r²SCAN gives PuY$_{2}$CeP$_{4}$ in P2/m, no. 10 an atomic volume of 24 Å3/atom.
r2SCAN+rVV10 predicts that Na$_{2}$KRbTe$_{2}$ in P4mm, no. 99 has an electron DOS mass m$_{de}$ of 0.25 mₑ, an effective density of states for electrons at T = 300 K of 3.1e+18 cm^-3, a CB1–CB2 separation of 1.06 eV, an effective mass of holes of 1.6 mₑ, a density-of-states mass m$_{d}$* for holes of 5.2 mₑ and a valence-band effective DOS at 300 K of 3e+20 cm^-3.
r2SCAN+rVV10 predicts that C$_{8}$H$_{5}$LiO$_{4}$ in P2$_{1}$/c, no. 14 has an atomic volume of 9 Å3/atom.
r2SCAN+rVV10 gives TlInGaBr3 in P21/m a hull distance of 78 meV atom⁻¹, an E$_{coh}$ of 2.80 eV atom⁻¹, a mass per unit volume of 5.56 g/cm³ and a formation enthalpy with spin-orbit coupling of -0.687 eV atom⁻¹.
r²SCAN predicts that MnPt3 in Cmmm (remark: metallic, and in good metals electrons carry most of the heat) has a ratio of bulk to shear moduli (K/G) of 2.78, a longitudinal sound velocity v$_{L}$ of 4.35 km/s, a transverse speed of sound of 2.15 km/s, an average sound velocity of 2.41 km/s, a T$_{D}$ of 291 K and a minimum phonon thermal conductivity of 0.79 W/mK.
r²SCAN predicts that Sc3MnPd12 in P4/mmm has a rigidity modulus of 56.8 GPa, an elastic modulus (E) of 152 GPa, a Poisson ratio of 0.34, a mass per unit volume of 9.83 g/cm³, a bulk modulus −V(∂P/∂V) of 159 GPa and a universal anisotropy index A^U of 1.5.
r2SCAN+U gives 6H-CoBa$_{3}$Sb$_{2}$O$_{9}$ a CBM effective mass of 0.39 mₑ.
r²SCAN gives NiCuS$_{2}$ in I$\bar{4}$2d, no. 122 a C$_{abs}$/V of a small sphere in water (400–700 nm) of 50 μm²/μm³ and a C$_{abs}$/V of a small sphere in water (700–1350 nm) of 4.6 μm²/μm³.
r2SCAN+rVV10 predicts that C18H32CuN2O16 in P-1 has a nearest-neighbour bond length d(H–O) of 0.97 Å, a nearest-neighbour bond length d(N–H) of 1.06 Å, a nearest-neighbour bond length d(H–C) of 1.09 Å, a nearest-neighbour bond length d(C–O) of 1.25 Å, a nearest-neighbour bond length d(N–C) of 1.35 Å and a shortest C–C distance of 1.39 Å.
r²SCAN gives LiAuAl in P63/mmc an energy width ΔE of the hyperbolic window of 0.00 eV and an interband ε$_{2}$ averaged over 800–2500 nm of 43.
r²SCAN gives Cs3(NH3)4F3 in I-43d a main component V$_{zz}$ of the EFG tensor at Cs of -0.78 ×10²¹ V/m², a quadrupole asymmetry parameter for cesium of 0.00, a Cs quadrupolar coupling magnitude of 0.065 MHz, a maximum cesium nuclear quadrupole resonance (NQR) frequency of 0.014 MHz, a main component V$_{zz}$ of the EFG tensor at N of -6.92 ×10²¹ V/m² and a quadrupole asymmetry parameter for nitrogen of 0.00.
r²SCAN predicts that Ce2Zn6Ge3 in P-62m has an Im ε$_{inter}$ at ħω = 3 eV of 22 and an Im ε$_{inter}$ at ħω = 5 eV of 9.0.
r²SCAN gives IrNi$_{9}$Fe$_{2}$ in P4/mmm, no. 123 a plasma energy of 5.31 eV, a Fermi-surface rms average of v$_{F}$ of 3.67 ×10⁵ m/s, a figure of merit ρ$_{0λ}$ of 9.39 ×10⁻¹⁶ Ω m², a ħω_p,min of 5.14 eV, a maximum plasma frequency of 5.40 eV and a ρ × λ (best axis) of 8.79 ×10⁻¹⁶ Ω m².
r²SCAN predicts that DyGa3 in Pm-3m has an Im ε$_{inter}$ at ħω = 0.5 eV of 57, an Im ε$_{inter}$ at ħω = 0.75 eV of 23, an Im ε$_{inter}$ at ħω = 1 eV of 16, an Im ε$_{inter}$ at ħω = 1.25 eV of 28, an Im ε$_{inter}$ at ħω = 1.5 eV of 43 and an Im ε$_{inter}$ at ħω = 2 eV of 34.
r²SCAN gives La2Ce3YN6 in C2/m an atomic volume of 17 Å3/atom.
r2SCAN with spin–orbit coupling gives YLa$_{3}$Se$_{6}$ in Pnnm, no. 58 a magnitude of the valence-band spin splitting of 0.00 meV, a spin-splitting coefficient α$_{VB}$ of 0.00 eV Å, a conduction-band spin splitting of 0.00 meV and a linear spin-splitting coefficient of the conduction band of 0.00 eV Å.
r²SCAN gives PKU-5 (Al4B6O15) a ⟨q$_{Bader}$⟩(Al) of 2.60 e, a ⟨q$_{Bader}$⟩(B) of 2.44 e and a ⟨q$_{Bader}$⟩(O) of -1.67 e.
r²SCAN predicts that Ga$_{2}$Sc$_{2}$Te in R$\bar{3}$m, no. 166 has a plasma energy of 2.43 eV, a Fermi-surface rms average of v$_{F}$ of 5.55 ×10⁵ m/s, a figure of merit ρ$_{0λ}$ of 47.0 ×10⁻¹⁶ Ω m², a ħω_p,min of 2.42 eV, a maximum plasma frequency of 2.43 eV and a ρ × λ (best axis) of 46.7 ×10⁻¹⁶ Ω m².
r2SCAN+U predicts that Zn2MnNbO6 in P1 has an electron DOS mass m$_{de}$ of 2.5 mₑ, an effective density of states for electrons at T = 300 K of 1e+20 cm^-3, a CB1–CB2 separation within the CBM spin channel of 1.27 eV, an effective mass of holes of 2.0 mₑ, a density-of-states mass m$_{d}$* for holes of 2.3 mₑ and a valence-band effective DOS at 300 K of 8.8e+19 cm^-3.
r²SCAN predicts that NbOICl2 in C2 has an electronic band gap at the r2SCAN level without SOC of 1.48 eV.
r²SCAN gives ZnRuSc$_{2}$C in P4/mmm, no. 123 a CIELAB lightness L* of 77, a CIE 1976 a* coordinate of 0.00, a b* value of 4 and a chroma C* of 4.
r2SCAN+rVV10 gives aspartic acid in P2$_{1}$, no. 4 an electron DOS mass m$_{de}$ of 5.8 mₑ, an effective density of states for electrons at T = 300 K of 3.5e+20 cm^-3, a CB1–CB2 separation of 0.24 eV, an effective mass of holes of 2.2 mₑ, a density-of-states mass m$_{d}$* for holes of 3.4 mₑ and a valence-band effective DOS at 300 K of 1.6e+20 cm^-3.
r2SCAN shifted to the HSE06 gap gives SrNb2O3(PO4)2 in R-3m a direct optical absorption onset E$_{onset}$ at 1 μm⁻¹ of 3.80 eV, a theoretical energy difference ΔE (absorption onset minus band gap) of 0.42 eV, a direct optical absorption onset E$_{onset}$ at 10 μm⁻¹ of 4.31 eV, an absorption coefficient at 589 nm from direct transitions of 0.00 per μm and an ideal solar conversion efficiency of a 0.5 micron thick PV cell without phonon-assisted absorption of 0.5 %.
r2SCAN+U predicts that Tl2CoF6 in C2/m has a N_6s(E$_{F}$) of Tl in states/(eV·Tl atom) of 0.72, a N_6p(E$_{F}$) of Tl in states/(eV·Tl atom) of 0.028, a N_3d(E$_{F}$) of Co in states/(eV·Co atom) of 0.070 and a N_2p(E$_{F}$) of F in states/(eV·F atom) of 0.11.